DFT results

crystal & system & functional & remark & result \\
\hline
Li-Ga co-doped wurtzite ZnO with 8.33% Li and 8.33% Ga on the cation sites & relaxed lattice parameters and positions (zero stress), one Zn40Li4Ga4O48 SQS, no configurational averaging & r2SCAN+rVV10 & - & effective coordination number of Zn 3.9; mean bond length of Zn 1.961 Å; effective coordination number of Li 4.0; mean bond length of Li 1.955 Å; effective coordination number of Ga 4.0; mean bond length of Ga 1.865 Å \\
tetragonal HfO2 in P42/nmc with Y at 12.5% and Ge at 6.25% of the cation sites and O vacancies at 3.12% of the O sites for charge neutrality & relaxed lattice parameters and positions (zero stress), one Hf26Y4Ge2O62 SQS, no configurational averaging & DFT-r2SCAN & the same calculation in r2SCAN+rVV10 missed its lab check; the tetragonal cell is distorted, and is tetragonal only on average & energy relative to the polar Pca21 phase -29.0 meV per formula unit \\
adsorbate-free Ru (0001) facet & surface Ru atom (bonded to H and 9 Ru; level with the adsorbate-free surface's top heavy atom; one of 6 alike) beside the adsorbed product of the step H2 → H* + H* (H2 dissociates at a bond to H), surface concentration Γ = 0.99 nm⁻² & r2SCAN ΔSCF on r2SCAN+rVV10 geometries & the product may have lower forms & core-level Ru 3d5/2 binding energy (from the Fermi level, calibrated to one measured line) 279.68 eV; core-level Ru 3d5/2 binding-energy shift (relative to the substrate's own line) -0.32 eV; initial-state part of the Ru 3d5/2 shift (relative to the substrate's own line) -0.24 eV; final-state (screening) part of the Ru 3d5/2 shift (relative to the substrate's own line) -0.08 eV \\
OH-terminated m-HfO2(-111) (terminal OH: 2.3 nm⁻², bridging OH: 2.3 nm⁻²) & O atom (bonded to H and C; donating an H bond to O) of intact adsorbed acetic acid, surface concentration Γ = 0.76 nm⁻² & HSE06 ΔSCF on r2SCAN+rVV10 geometries & not checked against measurements; at best metastable, as a reacted form is lower & core-level O 1s binding-energy shift (relative to O bonded to H and C in gaseous AcOH) -1.89 eV \\